Computed values

Task: estimate the PBE result for BaSrNb2O6 in P4/mmm (+3% biaxial strain in the (100) plane, other dimensions held).
Answer: density of states within about 0.2 eV of the Fermi energy 0.284 states/eV per atom and avg. in-plane stress (+ = tension) 10.63 GPa

Task: estimate the revPBE result for a sheet of SnGeTe2 (+4% biaxial strain in its plane) (remark: doubtful).
Answer: conduction band minimum below the vacuum level 3.45 eV

Q: What does rev-vdW-DF2 give for AlGaN2 in Pmma?
A: The formation energy per atom is -0.61 eV per atom.

Q: What does PBEsol give for cubic BaSnO3 (starting from the Amm2 structure)?
A: The E − E(Pm-3m) is -0.01 meV per atom.

Task: estimate the HSEsol result for Fe2Se3O9 in P63/m (remark: not the ground state).
Answer: maximum local spin moment 4.217 Bohr magnetons

Q: What does r2SCAN give for purple plague (AuAl2)?
A: The elastic constant C44 is 57.78 GPa, the isotropic Poisson ratio (VRH) is 0.331, the vL (polycrystal) is 4.838 km/s, the polycrystalline transverse sound velocity is 2.432 km/s and the θD^el is 309.6 K.
In experiments on AuAl2 (Fm-3m), the Debye temperature is 297 K (CaF2 type, calorimetric, from 1.4-4.2 K heat capacity, low-temperature calorimetry).

Task: estimate the PBE result for ordered Ga0.5In0.5N in Cm, #8.
Answer: mean In-site bond distance (CN = 4) 2.153 Å

Task: estimate the HSE06+D4 result for Al1 As1 Ga3 Sb3 in Cm, #8.
Answer: calculated bandgap energy 0.49 eV

Task: estimate the revPBE result for Ge1 Hf1 Si3 Ti3 in Pm, #6 (ε_[001] = +2%, uniaxial).
Answer: density of states within about 0.2 eV of the Fermi energy 0.328 states/eV per atom

Q: What does LDA give for B1 In3 N4 in P3m1, #156?
A: The orientationally averaged effective hole mass (harmonic average) is 0.154 mₑ.

Q: What does GW (G0W0 from PBE) give for cubic BAs?
A: The calculated lowest direct band-gap energy E_dir is 4.066 eV.
As measured, it has a smallest direct gap of 4.12 eV (298 K, ellipsometry).

Q: What does PBE give for Cu3 Ni1 in Fm-3m, #225 (remark: without LO-TO splitting)?
A: The highest optical phonon frequency at Γ is 245 1/cm.